bixbyite Y2O3, F–N defect pair (F(O)–N(O)), charge +1, spin 1/2, about C1 symmetry, nucleus: Y with 4 O at 2.16 to 2.30 Å, 1 N at 2.31 Å and 1 F at 2.53 Å, 2.31 Å from the atom with the most spin; r²SCAN on HSE06 geometries (remark: the isotropic part lacks core polarization); isotropic part of the ⁸⁹Y hyperfine tensor: 9.13 MHz; axial component b of the ⁸⁹Y hyperfine tensor (where A∥ = a + 2b): -0.17 MHz
amorphous phase of In-Ga-Zn-O with 2:1:2 cation stoichiometry, O atom (of those within 4 Å) whose 1s level changes most at an O vacancy holding two H (charge 0); r²SCAN (remark: such values missed their lab check; a learned potential made the glass; some sites include a lasting rearrangement of the glass); site-averaged magnitude of C_Q for ¹⁷O (7 sites): 3.00 MHz; smallest magnitude of C_Q = e²qQ/h for ¹⁷O among 7 sites: 2.23 MHz; largest absolute ¹⁷O quadrupole coupling constant C_Q among 7 sites: 3.69 MHz; standard deviation (1σ) of the magnitude of the ¹⁷O quadrupolar coupling constant C_Q over 7 sites: 0.51 MHz
free monolayer of h-BN, one impact of a neutral 25 eV Ar atom, incident along the normal, on a line that passes 0.08 Å from N at the top and 1.38 Å from B at the top, slab at 0 K, depths below the host's highest atom, negative above it; r²SCAN molecular dynamics (remark: one trajectory, not a mean); projectile depth position (t = 103 fs): -1.60 Å
I-Si(100) surface (2×1, 1 I on each dimer atom), etch step (*Si)2(*SiI)SiI + HF(g) → (*Si)2SiIF + *SiHI (HF breaking the Si-Si dimer bond), A_cell = 1.18 nm²; r²SCAN+rVV10 (remark: includes the strain of a crowded layer); Si-F distance at the transition state (a bond that the reaction forms): 1.92 Å; Si-H distance at the transition state (a bond that the reaction forms): 1.75 Å; scissile F–H bond length in the transition structure: 1.19 Å; scissile Si–Si bond length in the transition-state geometry: 2.82 Å; lower limit on the imaginary-mode frequency ν_i at the saddle point: 1072 1/cm
a single V adatom on Rh(110); transition-state theory on RPBE with PBEsol's prefactor (remark: the same calculation in r2SCAN+rVV10 missed its lab check on barriers; the adatom is metastable, as it's lower once it enters or rearranges the surface; functionals disagree on its spin; the prefactor is assumed, and may be tenfold off); surface exchange rate per path for the adatom at 25 °C: 4e+09 s⁻¹; surface exchange rate per path for the adatom at 100 °C: 1.3e+10 s⁻¹; surface exchange rate per path for the adatom at 250 °C: 5.1e+10 s⁻¹
amorphous phase of In-Ga-Zn-O with 2:3:1 cation stoichiometry, Zn atom (neighbours O at 1.96, 1.97 and 2.06 Å; H at 1.82 Å; nearest metal Ga at 2.97 Å; 1.82 Å from the defect) at an O vacancy with one H 2.5 Å away (charge -1; as H on metal; the missing O was bonded to 2 In, 1 Ga and 1 Zn; the metals nearest to the vacant site are In at 1.6 Å, Ga at 1.7 Å, Zn at 2.3 Å, In at 2.6 Å and In at 3.5 Å); HSE06 ΔSCF on r²SCAN geometries (remark: not checked against measurements; a learned potential made the glass; metals trap two of the electrons, and in HSE06 such forms are almost never as stable as charge +1; without the cell's charged background, about 0.2 eV higher per unit of positive charge); E_B(Zn 2p) − ⟨E_B(Zn 2p, defect-free film)⟩: 0.27 eV
ZrSi2 (Cmcm), Co at the Si position, lowest-energy inequivalent site, rich limits bounded by the elemental phases or spontaneous vacancy formation, competing compounds not considered; optB86b-vdW on r²SCAN geometries (remark: not checked against measurements); Co impurity formation energy in the Zr-rich limit, referenced to bulk Co: -0.37 eV; Co impurity formation energy in the Si-rich limit, referenced to bulk Co: 0.64 eV
dissociation of [Pb(CH2N5)(H2O)4]⁺ into [Pb(CH2N5)(OH)(H2O)3] and H⁺ in aqueous solution, ligand, in any protonation state: 5-aminotetrazolate; ωB97M-V/SMD//B3LYP-D4 with 12 explicit outer waters plus a DLPNO-CCSD(T) correction found without them (remark: the same calculation in ωB97M-V/SMD missed its lab check; the method's mean absolute error on like measurements is 1.9 log units); pKa (25 °C): 6.8
Hf diffusion along the Σ7 (21-30)[0001] symmetric tilt grain boundary in hcp Ru; PBEsol (remark: the same calculation in r2SCAN missed its lab check); Hf_Ru–V_Ru pair migration barrier along [4-510]: 3.97 eV; E_m^[4-510] (Hf interstitial/interstitialcy): 4.96 eV
hydroxylated monoclinic HfO2(-111), with 2.3 terminal OH and 2.3 bridging OH per nm², C atom (in C8H19HfO3; bonded to 3 H and C; one of 6 alike) of the adsorbed product of the step O-Hf(OtBu)3* + H2O → O-Hf(OH)(OtBu)2* + tBuOH (earlier: Hf(OtBu)4 binds at O-H and loses OtBu as tBuOH), coverage 0.76 per nm²; HSE06 ΔSCF on r²SCAN+rVV10 geometries (remark: its lab check passed, but had no case like this; the product may have lower forms); C 1s core ionization energy (relative to the vacuum level of the surface with no adsorbate, calibrated using one experimental peak): 290.35 eV
bare β-Si3N4 (0001) surface, O atom (bonded to C, and to Si of the surface; one of 2 alike) of intact adsorbed CoCp(CO)2, surface coverage 0.67 nm⁻²; PBEsol ΔSCF on r²SCAN+rVV10 geometries (remark: not checked against measurements; the surface is metastable, as it has a lower form); core-level O 1s binding-energy shift (relative to O bonded to C in gaseous CoCp(CO)2): -1.08 eV
bixbyite In2O3 (Ia-3), Mg–Sn defect pair (Mg(In)–Sn(In)), charge +1, spin 1/2, on the In site with 6 O at a mean 2.18 Å and the In site with 6 O at a mean 2.19 Å, about C1 symmetry, nucleus: In with 5 O at 2.09 to 2.19 Å, 2.6 Å from the atom with the most spin; HSE06 (remark: the isotropic part lacks core polarization); isotropic hyperfine coupling constant a_iso for ¹¹⁵In: -185 MHz; b(¹¹⁵In) (A∥ = a + 2b): 1.18 MHz